Calculated properties

## WN [P63mc], (10-10) surface, 10.0 Å film
MACE-MPA-0 (machine-learned potential) results
surface formation energy: 1.8 J m⁻²